First-principles data

1. YZrSn in P4/nmm, on the lattice of YZrBi: SevenNet-0 (machine-learned potential) (remark: without LO-TO splitting) highest optical phonon frequency at Γ 121 cm^-1